Simulation summary

Q: What does DFT-LDA give for the (100) surface of SnGe [Pmna] (8.6 Å film, hydrogen-capped) (remark: doubtful: it includes the strain energy of another functional's geometry)?
A: The surface formation energy with respect to the bulk and H2 molecules is 0.317 J m-2.

Task: estimate the PET-OMAD-S (machine-learned potential) result for the (001) surface of silicon (Si) (6.8 Å thick hydrogen-passivated film).
Answer: surface formation energy with respect to the bulk and H2 molecules 0.414 J m-2

Q: What does DFT (PBE) give for 2H-Si0.5Ge0.5 (10-10) (13.5 Å thick hydrogen-passivated film) (remark: doubtful: it includes the strain energy of another functional's geometry)?
A: The surface formation energy with respect to the bulk and H2 molecules is 0.217 J m-2.

Q: What does DFT (PBEsol) give for the (010) surface of SnGeSi4 [Cm] (6.0 Å film, hydrogen-capped)?
A: The surface formation energy with respect to the bulk and H2 molecules is 0.229 J m-2.

Q: What does DFT-LDA give for 4H-silicon carbide (10-10) [No. 186] (8.0 Å thick hydrogen-passivated film) (remark: doubtful: it includes the strain energy of another functional's geometry)?
A: The surface formation energy with respect to the bulk and H2 molecules is -0.306 J m-2.

Task: estimate the DFT (PBE) result for the (10-11) surface of hexagonal-diamond Ge [P63/mmc] (10.9 Å film, hydrogen-capped).
Answer: surface formation energy with respect to the bulk and H2 molecules 0.390 J m-2

Task: estimate the DFT (PBE) result for the (11-20) surface of Si3Ge2Sn [P3m1] (8.1 Å film, hydrogen-capped) (remark: doubtful: it includes the strain energy of another functional's geometry).
Answer: surface formation energy with respect to the bulk and H2 molecules 0.162 J m-2

Q: What does MACE-MPA-0 (machine-learned potential) give for SnSi2Ge3 (11-20) [No. 156] (6.1 Å thick hydrogen-passivated film)?
A: The surface formation energy with respect to the bulk and H2 molecules is 0.193 J m-2.